formula & case & functional & remark & WF after adsorption [eV] \\
\hline
bare Mo(110) & intact adsorbed EtI, coverage 0.89 per nm² & r2SCAN on r2SCAN+rVV10 geometries & at best metastable, as a reacted form is lower & 3.78 \\
H_fcc/Ru(0001) at θ_H = 1 & reacted NH2 (turned into NH3 (with H from the slab, on Ru)), areal coverage of 0.99 per square nanometer & r2SCAN on r2SCAN+rVV10 geometries & other products may be lower & 4.10 \\
TiN(111) slab capped by a complete O plane in place of the next N plane, with one O–H bond per three capping O atoms & intact adsorbed MoOCl4, areal coverage of 1.08 per square nanometer & r2SCAN on r2SCAN+rVV10 geometries & an idealized termination; a bond of the surface opens & 5.69 \\
clean W(110) surface & reacted PH3 (split into HP (on W) and 2 × H (on W)), areal coverage of 0.88 per square nanometer & r2SCAN on r2SCAN+rVV10 geometries & other products may be lower & 4.64 \\
(2×2)-O_fcc/Ir(111) at θ_O = 0.25 & intact adsorbed Zr(NMe2)4, areal coverage of 0.98 per square nanometer & r2SCAN on r2SCAN+rVV10 geometries & - & 4.10 \\
bare (001) surface of C54-TiSi2 & intact adsorbed Hf(NMe2)4, areal coverage of 0.64 per square nanometer & r2SCAN on r2SCAN+rVV10 geometries & the thin slab distorts; the surface is metastable, as it has a lower form & 3.18 \\
bare (110) face of RuAl & reacted Ta(NMe2)5 (split into C8H24N4Ta (on Al and Ru), C2H5N (on Al and Ru) and H (on Ru)), areal coverage of 1.00 per square nanometer & r2SCAN on r2SCAN+rVV10 geometries & other products may be lower & 2.99 \\
clean Cu(111) surface & reacted GaCl3 (split into ClGa (on Cu) and 2 × Cl (on Cu)), areal coverage of 1.14 per square nanometer & r2SCAN on r2SCAN+rVV10 geometries & other products may be lower & 5.38 \\
pristine NiSi(010) in the Pnma setting with b as the smallest lattice parameter & intact adsorbed MgCp2, areal coverage of 0.89 per square nanometer & r2SCAN on r2SCAN+rVV10 geometries & the thin slab distorts; the surface is metastable, as it has a lower form; partly dissociated, with a bond stretched by over 18%; at best metastable, as a reacted form is lower & 4.18 \\
clean Pt(111) surface & adsorbed product of the step Mo(CO)6 → Mo(CO)5* + CO*, areal coverage of 0.94 per square nanometer & r2SCAN on r2SCAN+rVV10 geometries & the program warned about the relaxation's electronic state; the product may have lower forms & 5.98 \\
clean Rh(111) surface & adsorbed product of the step ZnEt2 → ZnEt* + Et*, areal coverage of 1.01 per square nanometer & r2SCAN on r2SCAN+rVV10 geometries & the product may have lower forms & 4.71 \\
bare NiAl(110) & intact adsorbed PCl3, coverage 1.08 per nm² & r2SCAN on r2SCAN+rVV10 geometries & at best metastable, as a reacted form is lower & 4.77 \\
clean Co(0001) surface & adsorbed atomic H, areal coverage of 1.19 per square nanometer & r2SCAN on r2SCAN+rVV10 geometries & - & 5.02 \\
uncovered, distorted (100) face of TaN in its cubic phase & reacted HBr (split into Br (on Ta) and H (on Ta)), areal coverage of 0.65 per square nanometer & r2SCAN on r2SCAN+rVV10 geometries & the thin slab distorts; the surface is metastable, as it has a lower form; other products may be lower & 3.95 \\
CoSi2(111) (bare, Si-Co-Si termination) & intact adsorbed thiophene, areal coverage of 0.91 per square nanometer & r2SCAN on r2SCAN+rVV10 geometries & - & 4.34 \\